Simulation summary

Formula, Space group, System, Theory, Remark, Result
monoclinic Ge₃Si₁₃, "Pm, monoclinic", +0.75% (001) biaxial strain, DFT (PBE), -, cell parameter a 6.815 Å; b 3.938 Å; c lattice constant 12.92 Å; calculated density 2.836 g/cm^3; mean NN distance 2.384 Å; shortest Ge–X distance (X in the first shell) 2.415 Å
PNbS4, I-4, -1% biaxial strain in the (001) plane, r2SCAN meta-GGA, without LO-TO splitting, highest optical phonon frequency at Γ 441 cm⁻¹